First-principles data

CoPd in Fd-3m by PBE -> average volume per atom 13.4 A^3/atom